Simulation summary

At the HSE06 hybrid DFT level, AlIn$_{2}$Ga$_{2}$P$_{5}$ (aluminum indium gallium phosphide) (I-4m2) (remark: doubtful: it includes the strain energy of another functional's geometry) shows an energy of mixing from In3Ga2P5 and Al3Ga2P5 in the I-4m2 structure of 7.335 meV/atom.